1. amorphous WO3, reaction W-O + HF → W-F + H-O of one molecule with one W-O bond, at one 1.71 Å bond picked for a low transition state, with the attacked W bonded to 5 O, and the leaving O to 1 W, with the molecule beside it, before it reacts: r²SCAN+rVV10 (remark: a learned potential made the glass; its cells are open ones, with large voids) W···O separation of the attacked centre and the leaving atom 1.74 angstrom, W–F distance (attacked atom to the molecule's F) 2.50 angstrom, r(F_mol···H_transferred) 0.95 angstrom, O(leaving)–H(transferred) distance 1.94 angstrom
2. MgO (Fm-3m), Na on Mg's site, charge 0, spin 1/2, about Cs symmetry, nucleus: Mg with 6 O at 2.02 to 2.13 Å, 2.13 Å from the atom with the most spin: PBEsol on HSE06 geometries (remark: HSE06, which gave the structure, may spread the hole too far; its structure isn't quite that of the measured centre) ²⁵Mg quadrupolar coupling constant CQ -0.69 MHz, site spin magnetisation (Voronoi-cell integration) 0.003 electrons
3. Al-terminated Al3Ti(110) with subsurface interstitial Cl, Cl coverage of 1.4 atoms/nm², most favorable site 2.15 to 5 Å beneath the surface: rev-vdW-DF2 (remark: metastable, as a structure with a displaced host atom lies over 1 eV lower) height of Cl relative to the top atomic plane of the clean surface -5.18 angstrom, nearest Cl–Al separation 2.11 angstrom, nearest Cl–Ti separation 2.28 angstrom, q_Bader(Cl) -1.43 e
4. V_O–S complex near the a-SiO2/a-InGaZnO4 interface, in the amorphous InGaZnO4, 0.8 Å away from interface 1: hybrid DFT (HSE06) (remark: one site in one model; shallow levels aren't counted; the passivant doesn't stay bonded at the defect; includes a wider rearrangement of the stack; a more oxidized form may be more stable; its depth differs with its charge) q(EF = E_VBM), a-InGaZnO4 6 e
5. gas-phase dissociation Cr(CO)4(PMe3)⁺ → Cr(CO)3(PMe3) + CO⁺: ωB97M-V//ωB97X-D3(BJ) (remark: not checked against measurements; far from the other functionals; the double hybrid and the other functionals disagree; a ground state's spin is unsure) dissociation energy (T = 0 K) 9.36 eV
6. interstitial O atom in the vicinity of the a-Al2O3/a-In3GaZn2O8 interface, 2.7 Å into the amorphous In3GaZn2O8 from interface 1, bonded to 1 In + 1 O + 1 Zn at charge +1, bonded to 2 Ga + 1 In at charge -2: DFT (r2SCAN) (remark: one site in one model; the glass itself may hold the carrier; the defect moves or rebonds away from this site; not converged with the cell's size; the same calculation in HSE06 missed its lab check) 0/-2 trap level above the valence band edge of amorphous In3GaZn2O8 0.65 eV
7. Ti5Si3 (P63/mcm), V_Ti–H complex, energetically preferred Ti site, 5 Ti in the coordination shell of H: RPBE on rescaled r²SCAN geometries (remark: not checked against measurements; includes the vacancy's move to another kind of site; a site further from the vacancy may bind it more) interstitial H–vacancy binding energy without zero-point correction (positive = attractive) -0.40 eV, H–vacancy binding energy (relative to interstitial H, positive for attraction, with r2SCAN ZPE correction) -0.42 eV
8. Ag-for-Ta substitution in amorphous TaB2, mean of the per-site values: DFT (r2SCAN) (remark: not checked against measurements; a learned potential made the glass; only 2 sites gave a value; sites were chosen for an easy hop of the host's atom) solute–vacancy binding energy for an adjacent Ta vacancy (positive = attraction) 0.26 eV
9. amorphous In-Ga-Zn oxide (In:Ga:Zn = 1:1:4), In atom (bonded to 5 O at 2.04 to 2.30 Å), defect-free, quenched sample 5: r²SCAN with semicore states (remark: such values missed their lab check, which had only other elements; a learned potential made the glass) ¹¹⁵In NQCC (C_Q) -86 MHz
10. zinc-blende CdTe (F-43m), F on Te's site, charge +1, C2v symmetry: PBEsol at r²SCAN's lattice average distance between the defect F and its 2 neighbouring Cd atoms in a supercell of 64 lattice sites sampled at a single k-point 2.211 angstrom
11. wurtzite GaN with Ca on 16.7% of the cation sites and Si on 16.7% of the cation sites, (0001) film at 0% biaxial strain, one quasi-random Ga32Ca8Si8N48 cell, uniform polarization reversal through the layered hexagonal structure: DFT (PBEsol) (remark: not checked against measurements) polarisation switching barrier 474.7 meV per formula unit, total energy change on polarization reversal with the dopant configuration frozen -1.9 meV per formula unit, spontaneous polarization Ps (half the switched charge along c) 127.0 μC/cm2
12. surface-hydroxylated m-ZrO2(001) having 7.5 bridging hydroxyls (OH) per nm² and then taking up 1.9 HF/nm², removal of one surface atom as H2O(g), 1.07 nm² surface cell: RPBE//r²SCAN+rVV10 (remark: not checked against measurements; an upper bound) E_rem, lowest value among the sites found, any ligands sourced from the surface 0.37 eV